Simulation summary

According to r²SCAN, BaNb4O6 [P4/mmm] has a resistivity at 300 K with current parallel to a of 25 μΩ·cm and a resistivity parallel to c at 300 K of 27 μΩ·cm.